First-principles data

C12H15NO [P21] by r2SCAN+rVV10 => avg. Bader vol. (C) 8.5 Å^3, avg. Bader vol. (H) 6.4 Å^3, avg. Bader vol. (O) 17.8 Å^3, avg. Bader vol. (N) 23.3 Å^3
CuPd<sub>2</sub> [#194] by r2SCAN => avg. Bader vol. (Pd) 15.5 Å^3, avg. Bader vol. (Cu) 11.0 Å^3
CoHf<sub>6</sub>Pt<sub>2</sub> [#38] by r2SCAN => avg. Bader vol. (Hf) 16.3 Å^3, avg. Bader vol. (Co) 19.8 Å^3, avg. Bader vol. (Pt) 27.1 Å^3
Hf<sub>8</sub>Mg [#139] by r2SCAN => avg. Bader vol. (Mg) 6.7 Å^3, avg. Bader vol. (Hf) 24.2 Å^3